Simulation summary

formula	case	method	remark	result
amorphous gallium zinc oxide with an atomic Ga:Zn ratio of 2:1	Zn atom (neighbours O at 1.89, 1.94 and 1.97 Å; H at 1.75 and 1.83 Å; nearest metal Ga at 2.73 Å; 1.75 Å from the defect) at an O vacancy holding two H (charge +1; as two H on metals; the missing O was bonded to 2 Ga and 1 Zn; nearest metals Zn at 1.8 Å, Ga at 1.9 Å, Ga at 2.2 Å, Ga at 3.0 Å and Ga at 3.3 Å)	LAK on r2SCAN geometries	a learned potential made the glass; the structure isn't a minimum in HSE06; this form is never the stable one in HSE06	l = 0 component of the spin population in the atom's PAW augmentation sphere -0.010 electrons; atomic p spin population (PAW sphere) -0.010 electrons; d contribution to the atomic spin moment inside the PAW sphere 0.070 electrons
adsorbate-free Ge(001)-(2×1)	reaction GeH2(g) → GeH2* (addition to dangling bonds; the Ge atom bridges the two sites) at neighbouring atoms of two dimers in one row (bare Ge and bare Ge), 2.56 nm² surface cell	r2SCAN+rVV10	not checked against measurements	product energy referenced to the separated reactants -2.55 eV
polar orthorhombic (Pca21) ZrO2 with Ti on 6.25% of the cation sites	(001) film at +2% biaxial strain, one quasi-random Zr30Ti2O64 cell, uniform polarization reversal with the polar and spacer layers swapping roles	PBEsol	not checked against measurements; probably an upper bound	activation barrier for ferroelectric switching 5.6 meV per formula unit
amorphous SiO2 with 4.1 Si-CH3 per nm²	etch step (*O)2Si(CH3)2 + HF(g) + NH3(g) → (*O)2SiF(CH3) + CH4(g) + NH3(g) (HF replacing CH3, with NH3 as the proton's relay), at the Si that starts bonded to O at 1.64, O at 1.65, C at 1.84 and C at 1.85 Å, whose 1.84 Å bond breaks, 1.45 nm² cell	HSE06-D3(BJ)//r2SCAN+rVV10 with a CCSD(T) cluster correction	r2SCAN+rVV10 missed its lab check on barriers; a higher saddle may lie on the way; may include the release of crowding strain; one patch of a glass that a learned potential made; one site of one small amorphous model	activation energy from the adsorbed state 1.62 eV; TS energy relative to isolated reactants 0.66 eV; reverse barrier from the adsorbed products 3.01 eV
ScAl with an amorphous structure	rapidly cooled from the liquid state	LDA on PBEsol geometries	not fully relaxed; a learned potential made the glass	density of states at the Fermi level 0.92 states/(eV atom); energy above the Pm-3m crystal 0.193 eV/atom
solid Mo(C11H19N2)2(NtBu)O (C11H19N2 has SMILES CC(C)(C)c1cc(C(C)(C)C)[n-]n1)	molecular solid crystallizing in P-1, primitive cell containing 2 formula units	rev-vdW-DF2	-	Mo-O bond length (avg.) 1.720 Å; Mo-N bond length (avg.) 2.109 Å; closest approach of carbon and hydrogen atoms in different molecules 2.65 Å; closest approach of nitrogen and hydrogen atoms in different molecules 2.55 Å; closest intermolecular H···H contact 2.17 Å
dissociative electron ionisation of isolated Ru(C2H4)(CO) (products: Ru(CO), C2H4⁺, 2 e⁻)	-	PBE0-D3(BJ)//ωB97X-D3(BJ)	not checked against measurements; a ground state's spin is unsure	0 K thermochemical threshold energy 11.70 eV
oxygen vacancy in TaN(001)/amorphous SiO2/TaN(001) capacitor stack with 4.0 nm⁻² of additional oxygen	in amorphous SiO2, 3.9 Å from the outermost electrode layer at interface 1, site with 2 Si nearest neighbours, areal density 8.0×10¹³ cm⁻²	HSE06	one site in one model; only its sign was checked against measurements	electron injection barrier shift (positive = EWF increase) 0.06 eV
zinc-blende GaAs	B replacing Ga adjacent to a vacancy on the As sublattice, minimum-energy configuration at every charge state	r²SCAN	-	min eig(P_ij), elastic dipole tensor, q = +1, E_F − E_VBM = 0 (positive for expansion) -19.7 eV; intermediate principal value of the force dipole tensor (elastic dipole, positive for dilation of the crystal) in the +1 charge state, E_F at the valence band top -10.3 eV; highest elastic dipole principal value for the defect with charge +1, Fermi level at the top of the valence band (expansion positive) -1.6 eV
the gas-phase dissociative electron attachment e⁻ + MoO3 → MoO2⁻ + O	-	PBE0-D3(BJ)//ωB97X-D3(BJ)	not checked against measurements	0 K thermochemical threshold energy 3.65 eV
gas-phase dissociative electron attachment e⁻ + TaMe2 → TaMe + CH3⁻	-	B2GP-PLYP-D3(BJ)//ωB97X-D3(BJ)	not checked against measurements; spin-contaminated	0 K thermochemical threshold energy 3.07 eV
bare C54-TiSi2(001)	reaction Ru(tmm)(CO)3 → Ru(tmm)(CO)2* + CO* (Ru(tmm)(CO)3 = tricarbonyl(trimethylenemethane)ruthenium) at a full inhibitor layer of 3-hexyne (bound by hexyne → C6H9* + H*; 2.6 per nm²), less one molecule per cell,, 1.57 nm² cell	r2SCAN+rVV10	the slab has a lower form	Bader net atomic charge of the reacting Ru at the saddle point 0.60 e; Bader net atomic charge of the reacting C at the saddle point -1.20 e